First-principles data

YMgIr₄ [F4̄3m] by r2SCAN => electrons per atom (filled shells, Y 4d) 2.3, band centre from the Fermi level (filled shells, Y 4d) -3.02 eV, electrons per atom (filled shells, Ir 5d) 8.0, band centre from the Fermi level (filled shells, Ir 5d) -3.07 eV
Mn₂OF₃ [Pnma] by r2SCAN+U => mean Bader basin volume (Mn) 9.1 Å³, mean Bader basin volume (O) 14.3 Å³, mean Bader basin volume (F) 13.6 Å³